First-principles data

ZnO (P63mc) with P on 2.78% of the Zn sites (1.2×10²¹ cm⁻³), periodic array of neutral dopants, at the undoped r2SCAN lattice, site symmetry m, no spin-orbit coupling by r2SCAN (remark: not checked against measurements; another form is close in energy, and other methods may prefer it) → shift on doping of the lowest level into which the valence band edge splits -0.042 eV, spectral weight of the lowest level into which the valence band edge splits 34 %, shift on doping of the second-lowest level into which the valence band edge splits 0.044 eV, spectral weight of the second-lowest level into which the valence band edge splits 35 %
In2O3 in the Ia-3 structure with 3.12% substitution of In by P (9.5×10²⁰ cm⁻³), periodic array of neutral dopants, site beside 6 O, at the undoped r2SCAN lattice, site symmetry 2, no spin-orbit coupling by r2SCAN (remark: not checked against measurements) → shift on doping of the lowest level into which the valence band edge splits -0.319 eV, spectral weight of the lowest level into which the valence band edge splits 8 %, shift on doping of the second-lowest level into which the valence band edge splits -0.079 eV, spectral weight of the second-lowest level into which the valence band edge splits 44 %, shift on doping of the third-lowest level into which the valence band edge splits -0.017 eV, spectral weight of the third-lowest level into which the valence band edge splits 23 %
SrTiO3 in the cubic Pm-3m structure with 2.08% of the O atoms replaced by H (1.0×10²¹ cm⁻³), periodic array of neutral dopants, at the undoped r2SCAN lattice, no spin-orbit coupling by r2SCAN (remark: not checked against measurements) → shift on doping of the lowest level into which the valence band edge splits -0.247 eV, spectral weight of the lowest level into which the valence band edge splits 15 %, shift on doping of the second-lowest level into which the valence band edge splits -0.056 eV, spectral weight of the second-lowest level into which the valence band edge splits 46 %, shift on doping of the third-lowest level into which the valence band edge splits -0.001 eV, spectral weight of the third-lowest level into which the valence band edge splits 33 %
GaAlAs2 in the P-4m2 structure with 3.12% substitution of Al by Cd (3.4×10²⁰ cm⁻³), ordered alloy, periodic array of neutral dopants, at the undoped r2SCAN lattice, no spin-orbit coupling by LAK on r2SCAN geometries (remark: not checked against measurements) → shift on doping of the lowest level into which the valence band edge splits -0.277 eV, spectral weight of the lowest level into which the valence band edge splits 18 %, shift on doping of the second-lowest level into which the valence band edge splits 0.108 eV, spectral weight of the second-lowest level into which the valence band edge splits 80 %